Q: What does DFT-r2SCAN give for TaAg3 [Pm-3m, #221]?
A: The D_calc is 11.88 g/cm^3, the mean NN distance is 2.922 Å, the a is 4.132 Å and the ⟨d_NN⟩ (Ag site, 12-fold coordination) is 2.922 Å.

Q: What does DFT-PBEsol give for MgPt [P-6m2]?
A: The D_calc is 11.52 g/cm^3, the mean NN distance is 2.709 Å, the a is 2.941 Å, the c is 4.221 Å and the ⟨d_NN⟩ (Mg site, 12-fold coordination) is 2.825 Å.

Task: estimate the DFT-PBEsol result for c-BP ([110] axis strained uniaxially by -1.5%).
Answer: D_calc 3.038 g/cm^3, mean NN distance 1.944 Å, d_min(P–first shell) 1.944 Å, d_max from P to its first coordination shell 1.956 Å and mean transverse normal strain 0.183 %
Experiment gives unstrained BP (cubic, F-43m) a density of 2.97 g/cm³ (theoretical density).

Q: What does DFT-PBEsol give for B2 PdCu ([110] axis strained uniaxially by +1%)?
A: The D_calc is 10.83 g/cm^3, the mean NN distance is 2.562 Å, the d_min(Cu–first shell) is 2.562 Å, the d_max from Cu to its first coordination shell is 2.573 Å and the mean transverse normal strain is -0.369 %.

Task: estimate the DFT-PBEsol result for delta′-LiAl3 [Pm-3m, #221].
Answer: D_calc 2.284 g/cm^3, mean NN distance 2.827 Å, a 3.998 Å and ⟨d_NN⟩ (Li site, 12-fold coordination) 2.827 Å
When it is measured, a = 4.01 Å (δ' (L12)).

Q: What does DFT-PBEsol give for RbTlO2 [R-3m]?
A: The D_calc is 8.023 g/cm^3, the mean NN distance is 2.456 Å, the a is 3.484 Å, the c is 19.01 Å and the ⟨d_NN⟩ (Rb site, 6-fold coordination) is 2.828 Å.
In experiments on it, a = 3.46, c = 19.1 Å (α-NaFeO2 type).

Q: What does DFT-PBEsol give for C [Fd-3m]?
A: The D_calc is 3.555 g/cm^3, the mean NN distance is 1.539 Å, the a is 3.554 Å and the ⟨d_NN⟩ (C site, 4-fold coordination) is 1.539 Å.
Experimentally, it has a density of 3.5 g/cm³ (diamond, 300 K) and a = 3.57 Å (diamond, experimental reference value).

Q: What does DFT-PBEsol give for Ta3Ru2Ti [P4/mmm, #123]?
A: The D_calc is 13.84 g/cm^3, the mean NN distance is 2.731 Å, the a is 3.139 Å, the c is 9.660 Å and the ⟨d_NN⟩ (Ti site, 12-fold coordination) is 2.894 Å.

Task: estimate the DFT-PBEsol result for KZnSb [P-6m2, #187].
Answer: D_calc 4.058 g/cm^3, mean NN distance 2.964 Å, a 4.488 Å, c 5.306 Å and ⟨d_NN⟩ (Sb site, 3-fold coordination) 2.591 Å

Task: estimate the DFT-PBEsol result for RuRh [P-3m1, #164].
Answer: D_calc 12.61 g/cm^3, mean NN distance 2.611 Å, a 2.694 Å, c 8.551 Å and ⟨d_NN⟩ (Rh site, 12-fold coordination) 2.685 Å

Q: What does DFT-PBEsol give for CsI [Fm-3m, #225]?
A: The D_calc is 3.860 g/cm^3, the mean NN distance is 3.823 Å, the a is 7.646 Å and the ⟨d_NN⟩ (I site, 6-fold coordination) is 3.823 Å.
Experimentally, it has a = 7.66 Å (β, rock-salt). Experimentally, CsI (Pm-3m) has a density of 4.51 g/cm³ (298 K, unactivated).

Q: What does DFT-PBEsol give for B1 BaTe ([001] axis strained uniaxially by +1.5%)?
A: The D_calc is 5.196 g/cm^3, the mean NN distance is 3.466 Å, the d_min(Ba–first shell) is 3.466 Å, the d_max from Ba to its first coordination shell is 3.524 Å and the mean transverse normal strain is -0.153 %.
In experiments on unstrained BaTe (Fm-3m), the density is 5.13 g/cm³ (298 K).

Task: estimate the DFT-PBEsol result for InAlSb2 [P-4m2, #115].
Answer: D_calc 5.026 g/cm^3, mean NN distance 2.716 Å, a 4.484 Å, c 6.332 Å and ⟨d_NN⟩ (In site, 4-fold coordination) 2.805 Å

Task: estimate the DFT-PBEsol result for VWC [I-4m2, #119].
Answer: D_calc 11.75 g/cm^3, mean NN distance 2.003 Å, a 4.165 Å, c 8.041 Å and ⟨d_NN⟩ (W site, 3-fold coordination) 2.055 Å

Task: estimate the DFT-PBEsol result for SiSe2 [P4_12_12, #92].
Answer: D_calc 4.088 g/cm^3, mean NN distance 2.276 Å, a 6.005 Å, c 8.381 Å and ⟨d_NN⟩ (Se site, 2-fold coordination) 2.299 Å
As measured, SiSe2 (Ibam) has a density of 3.65 g/cm³.

Task: estimate the DFT-PBEsol result for SrHgO2 [R-3m, #166] (remark: doubtful).
Answer: D_calc 6.623 g/cm^3 and c 19.01 Å